First-principles data

Within PBEsol on HSE06 geometries, a Ru dopant on a Ti site in rutile titanium(IV) oxide (space group P42/mnm) (charge +1, spin 3/2, about D2h symmetry, nucleus: Ti with 6 O at 1.93 to 2.02 Å, 3.59 Å from the atom with the most spin, mean of 4 alike) (remark: not checked against measurements) is found to have a quadrupole coupling constant eQV_zz/h for titanium-47 of -17.8 MHz.